Calculated properties

At the PET-MAD-S 1.6 (machine-learned potential) level, RuNb2TaN4 in #156 shows an enthalpy of formation of -0.79 eV per atom.
According to LDA, HgAg2SiS2Se2 in #42 (remark: doubtful: it includes the strain energy of another functional's geometry) has an enthalpy of formation of -0.27 eV per atom.
According to AM05, ordered SrPb2Sb1.5As0.5 in #8 has an enthalpy of formation of -0.48 eV per atom.
According to r²SCAN, Cs2RbKCl3F in Pm has an enthalpy of formation of -2.35 eV per atom.